Computed values

## tetragonal Ta2Mn (space group I4/mmm, #139), (001) face, 9.7 Å film
HSE03 results
calculated energy gap: 0.00 eV

## tetragonal V4Cr5 (space group I4/mmm, #139), (110) face, 6.1 Å film
HSE06 hybrid DFT results
calculated energy gap: 0.00 eV

## tetragonal Au2Sn (space group I4/mmm, #139)
HSE06 hybrid DFT results
calculated energy gap: 0.00 eV

## orthorhombic CdHg2SeTe2 (space group Imm2, #44), (100) face, 11.3 Å film
HSE06 hybrid DFT results
calculated energy gap: 1.17 eV

## TaNb2VC2 (space group P3m1), (11-20) surface, 9.2 Å film
HISS+SOC results
calculated energy gap: 0.00 eV

## orthorhombic V4Pd (space group Fmmm, #69), (100) face, 10.7 Å film
WC results
calculated energy gap: 0.00 eV

## monoclinic WMo2SSe5 (space group Cm, #8)
HSE12 results
calculated energy gap: 1.63 eV

## GaAl2N2P (space group P3m1)
HISS results
calculated energy gap: 0.00 eV

## MnFe2MgN (space group P4/mmm)
r2SCAN meta-GGA results
calculated energy gap: 0.00 eV

## cubic PdHg (space group P213, #198), (001) face, 7.8 Å film
HSE06 hybrid DFT results
calculated energy gap: 0.00 eV

## monoclinic scandium(III) selenide (Sc2Se3) (space group P21/m, #11), (010) face, 9.5 Å film
HSE03 results
calculated energy gap: 1.98 eV
experiment: bulk Sc2Se3 (Fddd): band gap = 2.13 eV

## cubic Sr2TiSnO6 (space group Fm-3m, #225)
AM05 results
calculated energy gap: 3.09 eV

## cubic Mn2ZnGa (space group Fm-3m, #225), (110) face, 8.3 Å film
GGA-PBEsol results
calculated energy gap: 0.00 eV

## tetragonal Ti3CuZn2 (space group P4/mmm, #123), (110) face, 7.8 Å film
HSE03 results
calculated energy gap: 0.00 eV

## orthorhombic La2InGe (space group Amm2, #38), (110) face, 9.4 Å film
HSE06 hybrid DFT results
calculated energy gap: 0.00 eV

## monoclinic NaLiInGaS4 (space group C2, #5)
HSE06 hybrid DFT results
calculated energy gap: 3.65 eV